crystal  symmetry  case  theory  total magnetic moment per atom [μB/atom]
I₆Mg₂V  C2/m  freestanding sheet, 1 layer  r2SCAN+D3(BJ)  0.33